Calculated properties

Formula, Space group, Case, Theory, Result
tetragonal Co2CaP2, "I4/mmm, no. 139", "2p core orbital of cobalt, reference: CoTe2, in space group 164", r²SCAN, binding energy relative to the Fermi level 778.39 eV; core-level shift 0.33 eV; core-level binding energy shift due to initial-state effects 0.44 eV; final-state contribution to the CLS -0.11 eV
FeAl3Si2, Pbcn, "Fe 2p core level, reference: LaFePO, in space group 129", r²SCAN, binding energy relative to the Fermi level 707.11 eV; core-level shift 0.31 eV; core-level binding energy shift due to initial-state effects 0.16 eV; final-state contribution to the CLS 0.15 eV
hexagonal Al5W, "P6322, no. 182", 4f7/2 core orbital of tungsten, HSE06, binding energy relative to the Fermi level 30.65 eV
Ti2In5, P4/mbm, "Ti 2p core level, reference: titanium, in space group 194", r²SCAN, binding energy relative to the Fermi level 453.69 eV; core-level shift -0.11 eV; core-level binding energy shift due to initial-state effects 0.38 eV; final-state contribution to the CLS -0.49 eV
cubic NiCo3Si8, "Pm-3m, no. 221", 2p3/2 core orbital of cobalt, HSE06, binding energy relative to the Fermi level 776.60 eV
cubic TlCe3, "Pm-3m, no. 221", 4f7/2 core orbital of thallium, HSE06, binding energy relative to the Fermi level 115.81 eV
monoclinic Ru2CaSrSi4, "Pm, no. 6", 2p3/2 core orbital of calcium, HSE06, binding energy relative to the Fermi level 344.54 eV
Chevrel-phase Mo6YS8, -, "2p core orbital of sulfur, reference: 2H-TaS2, in space group 194", r²SCAN, binding energy relative to the Fermi level 161.50 eV; core-level shift 0.69 eV; core-level binding energy shift due to initial-state effects 0.59 eV; final-state contribution to the CLS 0.09 eV
Ti4C3N, Pm-3m, N 1s core level, HSE06, binding energy relative to the Fermi level 396.49 eV
tetragonal Zn3Ca5, "I4/mcm, no. 140", "2p core orbital of calcium, reference: calcium, in space group 225", r²SCAN, binding energy relative to the Fermi level 345.77 eV; core-level shift -0.43 eV; core-level binding energy shift due to initial-state effects -0.51 eV; final-state contribution to the CLS 0.07 eV
ε-Sn2Au, -, "3d core orbital of tin, reference: white tin, in space group 141", r²SCAN, binding energy relative to the Fermi level 484.98 eV; core-level shift 0.08 eV; core-level binding energy shift due to initial-state effects 0.00 eV; final-state contribution to the CLS 0.09 eV
tetragonal Hf3Si2, "P4/mbm, no. 127", "2p core orbital of silicon, reference: silicon, in space group 227", r²SCAN, binding energy relative to the Fermi level 98.19 eV; core-level shift -0.60 eV; core-level binding energy shift due to initial-state effects -0.34 eV; final-state contribution to the CLS -0.26 eV
antifluorite Ir2P, -, 4f7/2 core orbital of iridium, HSE06, binding energy relative to the Fermi level 59.77 eV
cubic TiAl3N4, "Pm-3m, no. 221", "2p core orbital of aluminum, reference: aluminium, in space group 225", r²SCAN, binding energy relative to the Fermi level 75.62 eV; core-level shift 2.92 eV; core-level binding energy shift due to initial-state effects 1.77 eV; final-state contribution to the CLS 1.15 eV
1T-PtSe2, -, "4f core orbital of platinum, reference: platinum, in space group 225", r²SCAN, binding energy relative to the Fermi level 72.94 eV; core-level shift 1.87 eV; core-level binding energy shift due to initial-state effects 1.27 eV; final-state contribution to the CLS 0.60 eV
orthorhombic IrRu3O8, "Immm, no. 71", "1s core orbital of oxygen, reference: IrO2, in space group 136", r²SCAN, binding energy relative to the Fermi level 529.42 eV; core-level shift -0.58 eV; core-level binding energy shift due to initial-state effects -0.50 eV; final-state contribution to the CLS -0.08 eV